DFT results

PET-OMAD-S (machine-learned potential) run on Hf3B4 in Immm, no. 71 (remark: without LO-TO splitting) finished: highest phonon wavenumber at q = 0 (without LO–TO splitting) = 696 cm⁻¹
PBEsol run on PdNiO2 in R-3m, no. 166, +0.5% biaxial strain in the (0001) plane finished: lowest zone-centre optic mode frequency (negative when imaginary) = 148.5 cm⁻¹
HSE06 run on tetragonal BaO2 in I4/mmm, no. 139, -1.5% uniaxial strain along [110] finished: unit-cell edge length a = 3.785 Å, volumetric mass density = 5.706 g/cc, mean nearest-neighbour distance = 1.881 Å, shortest bond length from O to its first coordination sphere = 1.469 Å, longest O–X distance (X = first-shell neighbor) = 1.469 Å, mean strain normal to the load axis = 0.419 % [measured: unstrained BaO2 (C11, tetragonal, I4/mmm): a = 3.816, c = 6.851 Å; unstrained BaO2 (tetragonal, I4/mmm): density 5.43 g/cm³]
PBEsol run on DyMn2GeSi in I4mm, no. 107 finished: electronic density of states near the Fermi level (within about 0.2 eV) = 1.848 states/eV per atom, spin polarisation near the Fermi level = -74.42 %, largest atomic spin magnetic moment = 4.726 μB
r²SCAN+D4 run on Cd6Se3STe2 in C2, no. 5 finished: harmonic mean of the directional hole effective masses = 0.239 m₀, ΔH_mix relative to Cd3Se2Te (I-4m2) and Cd3S2Te (I-4m2) = 1.008 meV/atom
PBEsol run on La2OsPd in Amm2 (remark: doubtful: it relaxed to a cell whose proportions differ from the given one's by over 8%) finished: compression modulus = 83 GPa
Stillinger-Weber (force field) run on Cd7S2Se3Te2 in R3m, no. 160 finished: lowest zone-centre optic mode frequency (negative when imaginary) = 28.31 cm⁻¹
PET-OMAD-S (machine-learned potential) run on RbPbIrH6 in P3m1 (remark: without LO-TO splitting) finished: highest phonon wavenumber at q = 0 (without LO–TO splitting) = 2042 cm⁻¹
PBEsol run on Co2ZnSn in Fm-3m, no. 225, +0.8% biaxial strain in the (110) plane finished: electronic density of states near the Fermi level (within about 0.2 eV) = 0.678 states/eV per atom, Fermi-surface average of vF = 2.942 10⁵ m/s, spin polarisation near the Fermi level = 32.12 %, largest atomic spin magnetic moment = 0.207 μB, elastic strain energy = 1.462 meV/atom, average in-plane normal stress (+ tensile, − compressive) = 2.256 GPa
r²SCAN+D3(BJ) run on hexagonal Sb2Te in P-3m1, no. 164, +0.8% uniaxial strain along [1-100] finished: lowest zone-centre optic mode frequency (negative when imaginary) = 24.31 cm⁻¹
SevenNet-0 (machine-learned potential) run on Al5Sb3As2 in Cm, +2.25% biaxial strain in the (001) plane, other dimensions held finished: elastic strain energy = 9.975 meV/atom, average in-plane normal stress (+ tensile, − compressive) = 2.500 GPa
HSE06 run on Al4P3Sb in Amm2, no. 38, +2% uniaxial strain along [100] finished: computed band gap = 1.23 eV